Computed values

Task: estimate the r2SCAN+rVV10 result for a surface O atom (bonded to Si, and to Sb of the adsorbate; 0.4 Å below the adsorbate-free surface's top heavy atom) beside the adsorbed product of the step O-SbBr2* + H2O → O-SbBr(OH)* + HBr (earlier: SbBr3 binds at O-H and loses Br as HBr) on α-cristobalite SiO2(101) with 4.9 single silanols per nm² (coverage 0.61 per nm²) (remark: the product may have lower forms).
Answer: bond length O-Si 1.61 Å and bond length O-Sb (to the adsorbate) 1.93 Å